o-HfO2 in Pca21, No. 29, Mg substitutional on Hf paired with a F substitutional on O, charge 0, spin 1/2, on the O site with 3 Hf at a mean 2.10 Å, about C1 symmetry, nucleus: O with 3 Hf at 2.05 to 2.14 Å, 2.76 Å from the atom with the most spin
functional: HSE06
remark: this charge is never the stable one; the electron may be partly the host's own
net p spin on the atom (in its PAW sphere): 0.021 electrons

HfZrO4 in Pc, No. 7, H interstitial defect paired with an Al substitutional on Zr, polar orthorhombic phase, Hf and Zr in alternate (001) planes, charge -1, spin 1/2, about C1 symmetry, nucleus: O with 2 Zr at 2.11 to 2.30 Å and 2 Hf at 2.13 to 2.17 Å, 2.3 Å from the atom with the most spin
functional: HSE06
remark: this charge is never the stable one
net p spin on the atom (in its PAW sphere): 0.021 electrons